compound; space group; theory; result
Ti3AuC2 MAX phase; -; r2SCAN meta-GGA; "elastic constant C11 357 GPa; elastic constant C12 116 GPa; elastic constant C13 102 GPa; elastic constant C33 352 GPa; elastic constant C44 61.7 GPa"
ordered Cs0.5Li0.5TlSe; Pmc2_1; r2SCAN+rVV10; "cesium electric field gradient (Vzz) -9.96 ×10²¹ V/m²; (Vxx − Vyy)/Vzz at the Cs site 0.09; size of the Cs NMR quadrupolar coupling CQ 0.826 MHz; highest ν_NQR(Cs) 0.177 MHz; lithium electric field gradient (Vzz) 0.26 ×10²¹ V/m²; (Vxx − Vyy)/Vzz at the Li site 0.06"